Simulation summary

When RuIr2Ag (P3m1) is calculated with MS2, the calculated band gap is 0.00 eV.
We ran PBEsol on ordered InP0.5As0.5 (P3m1) (+2.4% biaxial strain in the (0001) plane) and found that its calculated band gap is 0.00 eV.